| Crystal | Symmetry | System | Functional | Result | expt. |
|---|---|---|---|---|---|
| NbNiP2 | P63/mmc, #194 | - | r²SCAN | density of states within about 0.4 eV of the Fermi level 0.385 states/eV per atom | - |
| LaAg3Zn2 | P6/mmm | neutral Ag vacancy, 36-atom cell | r2SCAN+SOC | density of states within about 0.4 eV of the Fermi level 0.545 states/eV per atom | - |
| Al3PtCa2 | P63/mmc, #194 | - | HSE06 | density of states within about 0.4 eV of the Fermi level 0.274 states/eV per atom | - |
| Mo2W3Ta2 | C2/m, #12 | neutral W vacancy (next to 2 Mo, 4 Ta and 2 W), 28-atom cell | r2SCAN+SOC | density of states within about 0.4 eV of the Fermi level 0.554 states/eV per atom | - |
| Li5IrO4 | C2/m | neutral H interstitial, 30-atom cell | r²SCAN | density of states within about 0.4 eV of the Fermi level 0.141 states/eV per atom; spin polarisation near the Fermi level -95.99 %; net spin moment of the cell 5 μB; largest spin moment on one atom 1.382 μB | - |
| In2ZnPd8 | C2/m, #12 | - | GGA-PBEsol | density of states within about 0.4 eV of the Fermi level 0.504 states/eV per atom; shear modulus (Hill average) 48.78 GPa; Young's modulus (Hill average) 133.5 GPa; Poisson's ratio (Hill average) 0.368; longitudinal speed of sound in a polycrystal 4.550 km/s; transverse speed of sound in a polycrystal 2.077 km/s | - |
| L12 Pt3Fe | - | - | HSE06 | density of states within about 0.4 eV of the Fermi level 0.375 states/eV per atom; spin polarisation near the Fermi level -13.88 %; largest spin moment on one atom 3.833 μB | ordered moment 3.3 μB (Cu3Au type, for Fe, atomically ordered, neutron diffraction) |
| Al3Ti2Zr2 | Cmmm, #65 | - | GGA-PBEsol | density of states within about 0.4 eV of the Fermi level 0.675 states/eV per atom | - |